First-principles data

Within DFT (LDA), HfZrSnS3Se3 in Cm is found to have a calculated smallest direct gap of 0.764 eV. Within r²SCAN+rVV10, WSe2 in P-6m2 (at a pressure of 1.5 GPa) is found to have a change in volume of -3.370 %. Within DFT-r2SCAN, RbKC2O2 in Cmcm (-1.5% uniaxial strain along [010]) (remark: doubtful) is found to have a hole mass (harmonic mean over directions) of 2.548 m_e. InGa4Al2Sb7 in R3m (-3% equibiaxial strain in (0001)) was studied in DFT-r2SCAN, where its energy relative to the unstrained cell equals 21.28 meV/atom and its mean in-plane stress, positive in tension equals -3.942 GPa. CaAl2SiO6 in Cc was studied in rigid-ion Morse (force field), where its volume equals 10.4 Å³/atom. Fe5BGe2 in I4/mcm (+3% equibiaxial strain in (100), other strain components zero) was studied in DFT-r2SCAN, where its magnetic moment equals 1.50 μB/atom. AuSnSb in F-43m was studied in DFT-HSE06, where its formation energy equals 0.00 eV/atom. Within SCAN+rVV10, La2LuAlO6 in I4/m is found to have an onset of strong absorption (10 per μm) of 4.915 eV, a reflectance at 589 nm of 13.87 %, a refractive index at 589 nm of 2.187, an extinction coefficient at 589 nm of 0.000, a refractive index at 193 nm of 2.683 and an extinction coefficient at 193 nm of 0.633. Within DFT-PBEsol, CuSnF6 in P-31c is found to have a formation energy of -2.07 eV/atom. La2NiO4 in I4/mmm was studied in LDA+U (remark: not the ground state), where its calculated band gap equals 0.58 eV. As measured, it has a band gap of 4.0 eV (K2NiF4 type). Within DFT-r2SCAN, TaAu2Pd in Pmmn is found to have a calculated band gap of 0.00 eV. Within PET-OMAD-S (machine-learned potential), CaAg2Se2 in P-3m1 is found to have a formation energy of -0.83 eV/atom.